DFT results

PbInIO6 (P312, trigonal) was studied in DFT (r2SCAN), where its incompressibility equals 95 GPa.
Within PET-OMat-S (machine-learned potential), VRuCoAl (P4mm) is found to have an incompressibility of 198 GPa.
Zn7W (Fm-3m, cubic) was studied in DFT (r2SCAN), where its incompressibility equals 124 GPa.
IrSn4 (P3121) was studied in DFT (r2SCAN), where its incompressibility equals 90 GPa.
Within MACE-MPA-0 (machine-learned potential), Al6Ga2Mn (P-62m, hexagonal) is found to have an incompressibility of 78 GPa.
Within PET-OMat-S (machine-learned potential), Al4CoTa2 (Cm, monoclinic) is found to have an incompressibility of 132 GPa.
Bi2Yb4O (I4/mmm, tetragonal) was studied in DFT (PBEsol), where its incompressibility equals 56 GPa.
Within DFT (PBEsol), Ti2MnPt2CuAl2 (P-4m2) is found to have an incompressibility of 194 GPa.
Within hybrid DFT (HSE06), HfRu4Zn2Ge (P4/mmm) is found to have an incompressibility of 216 GPa.
BiGaPd2Hf2 (P-4m2, tetragonal) was studied in DFT (PBEsol), where its incompressibility equals 132 GPa.
Zr2Ba2N5 (P4/mmm, tetragonal) was studied in DFT (r2SCAN), where its incompressibility equals 110 GPa.
Ga12Ti (Im-3, cubic) was studied in PET-OMat-S (machine-learned potential), where its incompressibility equals 56 GPa.
Within DFT (r2SCAN), Zn2Pd3NiCa4 (C2, monoclinic) is found to have an incompressibility of 68 GPa.
Al3SbO7 (R3m) was studied in DFT (r2SCAN), where its incompressibility equals 143 GPa.
Pb3SSe2 (P-3m1, trigonal) was studied in DFT (LDA), where its incompressibility equals 60 GPa.
HgPbCaO2Cl2 (Cm, monoclinic) was studied in hybrid DFT (HSE06), where its incompressibility equals 44 GPa.
Pd2Ge3 (P6_3/mmc, hexagonal) was studied in PET-OMAD-S (machine-learned potential), where its incompressibility equals 117 GPa.
VTiMnTe4 (Cm, monoclinic) was studied in PET-OMat-S (machine-learned potential) (remark: not the ground state), where its incompressibility equals 36 GPa.
potassium trichloronickelate(II) (Pm-3m, cubic) (fixed KHgCl3 cell) was studied in SevenNet-l3i5 (machine-learned potential), where its incompressibility equals 16 GPa.
Within SevenNet-0 (machine-learned potential), Ga3Al3N5P (Pmm2) is found to have an incompressibility of 154 GPa.
Ga2Hf3 (P4/mbm, tetragonal) was studied in DFT (PBEsol), where its incompressibility equals 131 GPa.
Within DFT (r2SCAN), Nb2WTaSi4Sb4 (I4mm, tetragonal) is found to have an incompressibility of 147 GPa.
SrTlO6Cl (P312) was studied in hybrid DFT (HSE06), where its incompressibility equals 92 GPa.
Cu3CoW4Nb4Ti4 (P-43m, cubic) was studied in MACE-MPA-0 (machine-learned potential), where its incompressibility equals 183 GPa.